compound, space group, case, functional, formation energy per atom [eV/atom]
Al₈Pd₂NiCoFe₄, #123, -, r2SCAN+rVV10, -0.47
AlFeCu₂O₅, #63, -, r2SCAN+U, -1.51
SbAsSe4, C2, -, r2SCAN+rVV10, -0.17
Be2(BO3)(NO3), P21, -, r2SCAN meta-GGA, -1.95
Tc₇Ti₉Sr₁₆O₄₈, #225, -, r2SCAN+U, -3.05
PtCoMn, #8, -, r2SCAN meta-GGA, -0.21
WSb₂F, #12, -, r2SCAN+rVV10, -0.76
HfGaSbO₆, #14, treated as non-magnetic, r2SCAN+rVV10, -2.51
Ag₃B₂, #2, -, r2SCAN meta-GGA, 0.10
MoVTi₂Te₅, #107, -, r2SCAN+rVV10, -0.36
CoMgC, #131, -, r2SCAN meta-GGA, 0.30
AuY₄Te₃, #65, -, r2SCAN+rVV10, -1.41
Cu₅Zr₃, #42, -, r2SCAN meta-GGA, -0.11
Pd2S, P-4m2, no spin, r2SCAN+rVV10, -0.16
Bi₂SnAgRb, #164, -, r2SCAN meta-GGA, -0.19
NbLi₅O₄, #15, -, r2SCAN meta-GGA, -2.17
Ca3AlN3, P4/mmm, -, r2SCAN meta-GGA, -0.94
Ru3S, P4/nmm, -, r2SCAN+rVV10, -0.06
CrFeO₃, #148, -, r2SCAN+U, -2.03
WIr₂O₆, #136, -, B3LYP, -1.43
AgRuV₂, #129, -, r2SCAN meta-GGA, -0.25
CuPd₂Ni₃, #123, -, r2SCAN meta-GGA, 0.01
Ru₂SnSe₄, #12, -, r2SCAN+rVV10, -0.29
Mo₅MnTbS₈, #1, -, r2SCAN meta-GGA, -1.03
Cu2HgSn2O4, Cm, -, r2SCAN+rVV10, -1.23
ordered Sc₀.₈In₀.₂N, #129, -, r2SCAN meta-GGA, -1.72
NbCuO₄, #12, -, r2SCAN meta-GGA, -1.70
RhScP, #189, -, r2SCAN meta-GGA, -1.39
FeF₅, #109, -, r2SCAN+U, -1.73
VTiAgO₅, #12, -, r2SCAN meta-GGA, -2.37
Al₂Au₅SrAs, #25, -, r2SCAN meta-GGA, -0.51
Sn₂InTe, #164, -, r2SCAN+rVV10, -0.20